When the point defect Se_W× in a sheet of tungsten diselenide (WSe2) (36-atom simulation cell) is calculated with HSE03, the calculated largest spacing between adjacent energy levels near the Fermi level is 0.592 eV and the calculated energy gap between occupied and unoccupied states is 0.471 eV.